First-principles data

| Compound | Space group | Method | Modulus of rigidity (G) [GPa] | Elastic modulus (E) [GPa] |
|---|---|---|---|---|
| CTi₃Tl | Pm3̄m, No. 221 | r²SCAN | 81 | 208 |
| Bi₃Ra₄ | I4̄3d, No. 220 | r2SCAN+rVV10 | 12 | 31 |
| InLiS₆Zr₂ | I4₁/amd, No. 141 | r2SCAN+rVV10 | 24 | 62 |
| Ce₆Cu₂O₁₆Zr | Fddd, No. 70 | r2SCAN+U | 69 | 180 |
| FeRuSi₂ | P2₁, No. 4 | r²SCAN | 109 | 278 |
| Hf₂KN₄Ti | R3̄m, No. 166 | r²SCAN | 106 | 262 |
| In8Te | P-3m1 | r2SCAN+rVV10 | 15 | 40 |
| Bi₆S₁₂SbY | P2₁/m, No. 11 | r2SCAN+rVV10 | 22 | 55 |